First-principles data

Q: What does derived from displacements and Berry phases for the dielectric response (r2SCAN) give for Gd2ZrO5 (space group Cmcm)?
A: The frequency of the softest polar mode is 128 cm^-1.

Q: What does derived from displacements and Berry phases for the dielectric response (r2SCAN+rVV10) give for La4O4(O2)3 (space group C2/m)?
A: The frequency of the softest polar mode is 55 cm^-1.

Q: What does derived from displacements and Berry phases for the dielectric response (r2SCAN+U) give for Cu2Ti2SnO8 (space group C2/m)?
A: The frequency of the softest polar mode is 90 cm^-1.

Task: estimate the derived from displacements and Berry phases for the dielectric response (r2SCAN) result for Y2IrO6 (space group P21/c).
Answer: frequency of the softest polar mode 165 cm^-1

Q: What does derived from displacements and Berry phases for the dielectric response (r2SCAN+U) give for Cr2Ti2O7 (space group P-1)?
A: The frequency of the softest polar mode is 151 cm^-1.

Task: estimate the derived from displacements and Berry phases for the dielectric response (r2SCAN+U) result for FeInF5 (space group C2/c).
Answer: frequency of the softest polar mode 90 cm^-1